Calculated properties

According to harmonic transition-state theory on rev-vdW-DF2, the decomposition of chemisorbed or physisorbed SiCl₃ to surface-bound SiCl₂ and Cl on Ni/Si-terminated NiSi(111) (remark: this method missed its lab check on barriers) has a log10(k_1/s⁻¹), forward step, T = 200 °C of 11.2, a log10(k_1/s⁻¹), forward step, T = 300 °C of 11.5, a log10(k_1/s⁻¹), forward step, T = 400 °C of 11.7 and a base-10 logarithm of the per-site reverse rate constant in s⁻¹ at 300 °C and unit coverages of 5.8.

At the PBE0-D3(BJ)/SMD//B3LYP-D4 level, the aqueous oxidation of the Si-Si bond of Si(OH)-Si across the dimer of a nine-atom cage cut from Si(100) and capped with H (a cluster model of silicon) by peracetic acid (stepwise oxidation mechanism, 3 additional explicit waters, etchant concentration 1 mol/L) (remark: this method missed its lab check; the change with temperature is unreliable) shows a log₁₀(k_TST/s⁻¹) per bond (80 °C, [etchant] = 1 M) of 0.6.

According to r2SCAN+SOC, cubic Li₂IrGa (space group F4̄3m, No. 216) (DFT-r2SCAN optimised crystal structure) has a ρ₀λ product (constant mean free path approximation) of 10.5 ×10⁻¹⁶ Ω m².

At the DFT-HSE06 level, the C-Pt pair (C_Si–Pt_Si) in Si-I (charge -1, spin 1/2, about Cs symmetry, nucleus: C with 3 Si at 1.93 Å and 1 Pt at 2.19 Å, part of the defect, 2.19 Å from the atom with the most spin) shows an A_iso(¹³C) of -5.88 MHz, a ¹³C anisotropic hyperfine parameter b (A∥ = a + 2b) of 2.35 MHz, a net spin within the atom's Voronoi cell of 0.023 electrons, a s-projected spin magnetization within the atom's PAW sphere of -0.001 electrons and a p-orbital spin population in the atom's PAW sphere of 0.004 electrons.

At the ωB97M-V//ωB97X-D3(BJ) level, the gas-phase dissociation TiF4(NMe3)⁻ → TiF4⁻ + NMe3 (remark: not checked against measurements) shows a dissociation energy (T = 0 K) of 0.49 eV.

At the r2SCAN+rVV10 level, O-deficient antipolar orthorhombic (Pbca) HfO₂ with 3.12% of the O sites vacant, uncompensated (Hf₃₂O₆₂ cell, energetically most favorable orientation of this phase when held to the polar phase's (111) plane at -2% equibiaxial strain) shows an average volume per cation of 32.01 Å^3 and a σ_in-plane, mean (+ tensile, − compressive) of -8.2 GPa.

According to transition-state theory on HSE06-D3(BJ)//r2SCAN+rVV10, a full inhibitor layer of pyridine (bound by pyridine → pyridine*) on amorphous SiO₂ surface bearing 4.1 OH groups per nm² (inhibitor coverage 2.1 nm⁻² (molecules), 1.45 nm² cell) (remark: r2SCAN+rVV10 missed its lab check on layers' densities and losses; one more molecule would fit; one patch of a glass that a learned potential made; the slab has a lower form; this layer may not form) has a log10[k_des,mol (s⁻¹)] at 150 °C of 8.3, a log10[k_des,mol (s⁻¹)] at 250 °C of 9.9, a log10[k_des,mol (s⁻¹)] at 350 °C of 11.0 and a log10[k_des,mol (s⁻¹)] at 450 °C of 11.8.

According to r2SCAN+rVV10, a freestanding MgO thin film with (110) surfaces and 10 cation layers derived from the Fm-3m rocksalt structure (2×2 slab, coverage of 2 NH₃ per 50 Å² on each face) (remark: not checked against measurements) has an average bond length in cation layer 1 from the surface (averaged over both surfaces) of 2.061 Å, an average bond length in cation layer 2 from the surface (averaged over both surfaces) of 2.068 Å, an average bond length in cation layer 3 from the surface (averaged over both surfaces) of 2.096 Å, an average bond length in cation layer 4 from the surface (averaged over both surfaces) of 2.092 Å and an average bond length in cation layer 5 from the surface (averaged over both surfaces) of 2.094 Å.